Computed values

When ScGa2BN4 [P3m1] is calculated with DFT (PBE) (remark: doubtful: it includes the strain energy of another functional's geometry), the formation energy is -0.7 eV/atom.
We ran r2SCAN meta-GGA on Lu2GaAlO6 [Cm] (remark: doubtful: it includes the strain energy of another functional's geometry) and found that its formation energy is -3.2 eV/atom.
We ran SevenNet-0 (machine-learned potential) on FeCoNi2 [Pmmm] and found that its formation energy is 0.0 eV/atom.
We ran DFT-LDA on VMn2Al [P42/mmc] (remark: doubtful: it includes the strain energy of another functional's geometry) and found that its formation energy is -0.2 eV/atom.